1. In₂AsP subjected to a strain of +0.6%: VASP (HSE06, coarse mesh) radiative coefficient B 0.566 10⁻¹⁰ cm³/s, log10 of the direct electron Auger coefficient Cn -30.08 cm⁶/s, height of the lowest X or L valley 0.979 eV
2. In₂PSb subjected to a strain of −2%: VASP (HSE06, coarse mesh) radiative coefficient B 0.460 10⁻¹⁰ cm³/s, log10 of the direct electron Auger coefficient Cn -27.45 cm⁶/s, height of the lowest X or L valley 0.553 eV
3. GaSb subjected to a strain of +2%: golden rule on k·p from HSE with spin-orbit coupling, exact exchange interpolated by composition radiative coefficient B 2.40 10⁻¹⁰ cm³/s
4. GaIn₃As₄ subjected to a strain of −1.6%: golden rule on k·p from HSE with spin-orbit coupling, exact exchange interpolated by composition radiative coefficient B 0.843 10⁻¹⁰ cm³/s
5. structure with chemical formula Ga₃InSb₄: golden rule on k·p from HSE with spin-orbit coupling, exact exchange interpolated by composition radiative coefficient B 0.602 10⁻¹⁰ cm³/s